{"compound": "Au7Zn", "space_group": "#225", "system": "silver incorporated on the zinc sublattice, 1 in 4", "method": "SCAN+rVV10", "density of states within about 0.4 eV of the Fermi level [states/eV per atom]": 0.297}
{"compound": "Sc5Si2Bi", "space_group": "#69", "method": "HISS", "density of states within about 0.4 eV of the Fermi level [states/eV per atom]": 0.759}
{"compound": "Nb11W", "space_group": "#71", "system": "neutral niobium vacancy (site 5 of 5), 36-atom cell", "method": "HSE", "density of states within about 0.4 eV of the Fermi level [states/eV per atom]": 1.054}
{"compound": "Ag12In6Sn", "space_group": "#148", "system": "neutral tin-on-silver antisite (10-fold site), 38-atom cell", "method": "GGA-PBEsol", "density of states within about 0.4 eV of the Fermi level [states/eV per atom]": 0.294}
{"compound": "Mo3Sb", "space_group": "#223", "method": "SG4", "density of states within about 0.4 eV of the Fermi level [states/eV per atom]": 0.687, "shear modulus (Hill average) [GPa]": 105.2, "Young's modulus (Hill average) [GPa]": 275.8, "elastic constant C11 [GPa]": 423.5, "elastic constant C12 [GPa]": 152.2, "elastic constant C44 [GPa]": 88.69}
{"compound": "NbVSb4", "space_group": "#8", "method": "TM", "density of states within about 0.4 eV of the Fermi level [states/eV per atom]": 0.356}
{"compound": "Cu2InSe2S", "space_group": "#9", "method": "BEEF-vdW", "density of states within about 0.4 eV of the Fermi level [states/eV per atom]": 0.493}
{"compound": "CaHfNi2", "space_group": "#123", "system": "cadmium incorporated on the calcium sublattice, 25% Cd", "method": "optPBE-vdW", "density of states within about 0.4 eV of the Fermi level [states/eV per atom]": 0.620}